| crystal | method | remark | result |
|---|---|---|---|
| gas-phase reaction ZnH(NMe2) → Zn(NMe2) + H | r2SCAN-D4//PBE0-D3(BJ) | - | DH_298 (bond dissociation enthalpy) 330.6 kJ mol⁻¹ |
| the gas-phase reaction Hf(NEtMe)(OMe)3 → Hf(OMe)3 + NEtMe | r2SCAN-D4//PBE0-D3(BJ) | not checked against measurements | DH_298 (bond dissociation enthalpy) 348.0 kJ mol⁻¹ |
| gas-phase reaction WCl(OiPr)5 → W(OiPr)5 + Cl | ωB97M(2)//PBE0-D3(BJ) | - | DH_298 (bond dissociation enthalpy) 346.6 kJ mol⁻¹ |
| the gas-phase reaction CH3Br → CH3 + Br | PBE0-D3(BJ) | - | DH_298 (bond dissociation enthalpy) 289.2 kJ mol⁻¹; ΔrS(298 K, 1 bar) 124 J/(mol K) |
| gas-phase reaction PCl2(SH) → PCl2 + SH | CCSD(T)//PBE0-D3(BJ) | not checked against measurements | DH_298 (bond dissociation enthalpy) 253.4 kJ mol⁻¹ |
| gas-phase reaction SnMeCl3 → SnMeCl2 + Cl | r2SCAN-D4//PBE0-D3(BJ) | - | DH_298 (bond dissociation enthalpy) 362.0 kJ mol⁻¹ |
| gas-phase reaction Si(NHEt)(NMe2)3 → Si(NMe2)3 + NHEt | r2SCAN-D4//PBE0-D3(BJ) | not checked against measurements | DH_298 (bond dissociation enthalpy) 400.7 kJ mol⁻¹ |
| gas-phase reaction CrBr2 → CrBr + Br | ωB97M-V//PBE0-D3(BJ) | - | DH_298 (bond dissociation enthalpy) 296.3 kJ mol⁻¹; Gibbs free energy change of the reaction at 298 K and 1 bar 263 kJ mol⁻¹; Gibbs free energy change of the reaction at 500 K and 1 bar 240 kJ mol⁻¹; Gibbs free energy change of the reaction at 700 K and 1 bar 216 kJ mol⁻¹ |
| gas-phase reaction Hf(SiH3)(OMe)3 → Hf(SiH3)(OMe)2 + OMe | ωB97M(2)//PBE0-D3(BJ) | not checked against measurements | DH_298 (bond dissociation enthalpy) 525.6 kJ mol⁻¹ |
| gas-phase reaction SiF3(SH) → SiF3 + SH | r2SCAN-D4//PBE0-D3(BJ) | not checked against measurements | DH_298 (bond dissociation enthalpy) 389.3 kJ mol⁻¹ |
| gas-phase reaction GaH3(NHMe2) → GaH3 + HNMe2 | ωB97M(2)//PBE0-D3(BJ) | this method missed its lab check | DH_298 (bond dissociation enthalpy) 107.6 kJ mol⁻¹ |
| gas-phase reaction BCpMe2 → BMe2 + Cp | r2SCAN-D4//PBE0-D3(BJ) | not checked against measurements | DH_298 (bond dissociation enthalpy) 333.5 kJ mol⁻¹ |
| the gas-phase reaction Ni(CO)3(NH3) → Ni(CO)2(NH3) + CO | ωB97M-V//PBE0-D3(BJ) | this method missed its lab check; unsure, as CCSD(T) disagrees | DH_298 (bond dissociation enthalpy) 91.8 kJ mol⁻¹; Gibbs free energy change of the reaction at 298 K and 1 bar 43 kJ mol⁻¹; Gibbs free energy change of the reaction at 500 K and 1 bar 9 kJ mol⁻¹; Gibbs free energy change of the reaction at 700 K and 1 bar -25 kJ mol⁻¹ |
| gas-phase reaction TaF5(PMe3) → TaF5 + PMe3 | CCSD(T)//PBE0-D3(BJ) | not checked against measurements | DH_298 (bond dissociation enthalpy) 120.1 kJ mol⁻¹ |
| gas-phase reaction BF → B + F | CCSD(T)//PBE0-D3(BJ) | not checked against measurements | DH_298 (bond dissociation enthalpy) 746.6 kJ mol⁻¹ |
| gas-phase reaction AlMe2(OtBu) → AlMe2 + OtBu | r2SCAN-D4//PBE0-D3(BJ) | not checked against measurements | DH_298 (bond dissociation enthalpy) 466.0 kJ mol⁻¹ |
| gas-phase reaction CrF2 → CrF + F | ωB97M(2)//PBE0-D3(BJ) | - | DH_298 (bond dissociation enthalpy) 505.5 kJ mol⁻¹ |
| gas-phase reaction Mg(SiMe3)2 → Mg(SiMe3) + SiMe3 | ωB97M(2)//PBE0-D3(BJ) | not checked against measurements | DH_298 (bond dissociation enthalpy) 223.2 kJ mol⁻¹ |
| gas-phase reaction SeH(NEtMe) → SeH + NEtMe | ωB97M(2)//PBE0-D3(BJ) | not checked against measurements | DH_298 (bond dissociation enthalpy) 209.5 kJ mol⁻¹ |
| gas-phase reaction Sc(OH)3 → Sc(OH)2 + OH | ωB97M-V//PBE0-D3(BJ) | not checked against measurements | DH_298 (bond dissociation enthalpy) 527.0 kJ mol⁻¹; Gibbs free energy change of the reaction at 298 K and 1 bar 486 kJ mol⁻¹; Gibbs free energy change of the reaction at 500 K and 1 bar 457 kJ mol⁻¹; Gibbs free energy change of the reaction at 700 K and 1 bar 430 kJ mol⁻¹ |
| the gas-phase reaction WCl4(NMe2)2 → WCl3(NMe2)2 + Cl | ωB97M(2)//PBE0-D3(BJ) | - | DH_298 (bond dissociation enthalpy) 255.7 kJ mol⁻¹ |
| gas-phase reaction CoCp(CO)(PEt3) → CoCp(PEt3) + CO | ωB97M(2)//PBE0-D3(BJ) | this method missed its lab check; the functionals disagree widely; far from the other functionals | DH_298 (bond dissociation enthalpy) 326.9 kJ mol⁻¹ |
| gas-phase reaction Rh(allyl)(C2H4)2 → Rh(C2H4)2 + allyl | CCSD(T)//PBE0-D3(BJ) | not checked against measurements; the program warned about an electronic state | DH_298 (bond dissociation enthalpy) 285.2 kJ mol⁻¹ |
| gas-phase reaction Si(NHiPr)(OMe)3 → Si(OMe)3 + NHiPr | PBE0-D3(BJ) | not checked against measurements | DH_298 (bond dissociation enthalpy) 438.8 kJ mol⁻¹; ΔrS(298 K, 1 bar) 200 J/(mol K) |